At the ωB97M-V//ωB97X-D3(BJ) level, the gas-phase reaction e + IrCl(PF₃) → Ir(PF₃) + Cl⁺ + 2e (remark: not checked against measurements) shows a thermodynamic threshold energy at 0 K of 16.43 eV.
According to r2SCAN-D4//ωB97X-D3(BJ), the gas-phase dissociative ionization e⁻ + RuCpEt → RuEt⁺ (rearranged) + Cp + 2 e⁻ (remark: not checked against measurements) has a thermodynamic threshold energy at 0 K of 10.86 eV.
According to r2SCAN-D4//ωB97X-D3(BJ), the gas-phase dissociative ionization e⁻ + Pd(allyl)(NH2) → Pd(NH2) + allyl⁺ + 2 e⁻ (remark: not checked against measurements) has a thermodynamic threshold energy at 0 K of 11.16 eV.
At the r2SCAN-D4//ωB97X-D3(BJ) level, the gas-phase ion-pair formation e⁻ + Et2S2 → CH3CH2S⁺ (rearranged) + CH3CH2S⁻ + e⁻ (parent molecule: diethyl disulfide) (remark: not checked against measurements) shows a thermodynamic threshold energy at 0 K of 8.05 eV.
At the B2GP-PLYP-D3(BJ)//ωB97X-D3(BJ) level, TaCl₃(NH₂)⁺ formation from gas-phase TaCl₄(NH₂) (e⁻ + TaCl₄(NH₂) → TaCl₃(NH₂)⁺ + Cl + 2e⁻) (remark: not checked against measurements) shows a thermodynamic threshold energy at 0 K of 10.62 eV.
According to ωB97M-V//ωB97X-D3(BJ), the gas-phase dissociative ionization e⁻ + BH(OEt) → BH⁺ + OEt + 2 e⁻ (remark: not checked against measurements; a structure keeps a stray imaginary mode) has a thermodynamic threshold energy at 0 K of 14.73 eV.
At the B2GP-PLYP-D3(BJ)//ωB97X-D3(BJ) level, gas-phase formation of a rearranged NiPr₂⁺ ion via e⁻ + ZnCl(NiPr₂) → ZnCl + NiPr₂⁺ + 2e⁻ (remark: not checked against measurements) shows a thermodynamic threshold energy at 0 K of 8.12 eV.
According to CCSD(T)//ωB97X-D3(BJ), the gas-phase dissociative ionization e⁻ + PH(OMe) → PH⁺ + OCH3 + 2 e⁻ (remark: not checked against measurements) has a thermodynamic threshold energy at 0 K of 13.45 eV.